Task: estimate the hybrid DFT (HSE06) result for F$_6$SbTl [R$\bar{3}$m] (starting from the C2/m structure).
Answer: formation energy -2.36 eV per atom

Q: What does r²SCAN+rVV10+SOC give for Br$_4$Cd$_2$I$_4$PbSn [P$\bar{1}$] ((100) in-plane biaxial strain of +2.25%, no out-of-plane cell relaxation)?
A: The theoretical band gap is 2.24 eV.